m-HfO2, vacant O site (Va_O), charge -2, spin 1, on the O site with 4 Hf at a mean 2.20 Å, about C1 symmetry, nucleus: Hf with 6 O at 2.10 to 2.26 Å, with the most spin | r2SCAN on HSE06 geometries (remark: hardly checked against measurements for such a metal; the ground state is unsure; the orbital term is left out, and may be large; the isotropic part lacks core polarization) | isotropic ¹⁷⁷Hf hyperfine coupling a 22.5 MHz | axial ¹⁷⁷Hf hyperfine coupling b (A∥ = a + 2b) -2.73 MHz